{"compound": "Ru2Nb3Ta", "space_group": "Amm2", "method": "rev-vdW-DF2", "remark": "doubtful: it includes the strain energy of another functional's geometry", "E_mix (ref. Ta2Ru and Nb2Ru, both I4/mmm) [meV per atom]": -2.418}
{"compound": "RuNbTa", "space_group": "Fmm2", "method": "LDA", "remark": "doubtful: it includes the strain energy of another functional's geometry", "E_mix (ref. Ta2Ru and Nb2Ru, both I4/mmm) [meV per atom]": -2.152}